Calculated properties

* alpha-aluminum(III) oxide, Si–Mg complex (Si_Al–Mg_Al), charge +1, spin 1/2, about C1 symmetry, nucleus: Al with 6 O at 1.83 to 1.98 Å, 1.87 Å from the atom with the most spin: DFT-HSE06 e²qQ/h of ²⁷Al -2.31 MHz, electric field gradient asymmetry parameter 0.37, spin density integrated over the atom's Voronoi cell -0.009 electrons, s-orbital spin population in the atom's PAW sphere -0.003 electrons, atomic p spin population ρp (PAW sphere) -0.005 electrons, Nd↑ − Nd↓ in the atom's PAW sphere -0.002 electrons
* wurtzite aluminium nitride [P63mc, #186], Mg–Be complex (Mg_Al–Be_Al), charge 0, spin 1, about C1 symmetry, nucleus: Al with 4 N at 1.87 to 1.90 Å, 1.89 Å from the atom with the most spin: r2SCAN on HSE06 geometries e²qQ/h of ²⁷Al 4.92 MHz, spin density integrated over the atom's Voronoi cell -0.003 electrons